Computed values

According to DFT-HSE06, a C dopant on a N site complexed with a C dopant on a N site in AlN (charge +3, spin 1/2, about Cs symmetry, nucleus: Al with 4 N at 1.87 to 1.91 Å, 3.8 Å from the atom with the most spin, mean of 2 alike) has a quadrupole coupling eQVzz/h of ²⁷Al of -3.10 MHz, a field-gradient asymmetry η of 0.59, a net spin on the atom (in its Voronoi cell) of 0.002 electrons and a net p spin on the atom (in its PAW sphere) of 0.001 electrons.